Calculated properties

crystal, symmetry, theory, remark, result
Fd-3m Bi2Sn2O7(110) on P21/c Sr2B2O5(001), -, r2SCAN+rVV10, -, work of interfacial separation 1.03 J m-2; shortest nearest-neighbour distance across the interface 2.07 Å; potential step due to the interface dipole 1.33 eV
hafnium molybdenum phosphide (HfMoP), P-62m, r²SCAN, -, net magnetization 0.00 μB/atom
NbIr3 (100) grown on InP (100), -, r2SCAN+rVV10, -, shortest nearest-neighbour distance across the interface 2.30 Å
1T'-MoTe2 (001) grown on ZnGeN2 (100), -, r2SCAN+rVV10, this method failed a lab check: work of separation, work of interfacial separation 0.489 J m-2